DFT results

HSE06 on r2SCAN geometries predicts that an O atom (bonded to 3 In and 1 Ga; 3.52 Å from the defect) at interstitial H (charge -1; as H on metal; nearest metals Ga at 1.6 Å, Zn at 2.0 Å, Ga at 2.6 Å, Zn at 3.1 Å and In at 3.2 Å) in amorphous InGaZnO4 with a low mass density of 5.53 g cm⁻³ (remark: such values missed their lab check; a learned potential made the glass; usually not the lowest form at this charge) has a quadrupole coupling C_Q of ¹⁷O of 2.94 MHz.